Crystal & Space group & Theory & m$_{e}$* [mₑ] \\
\hline
SrCaO4 & C2 & DFT (PBEsol) & 1.16 \\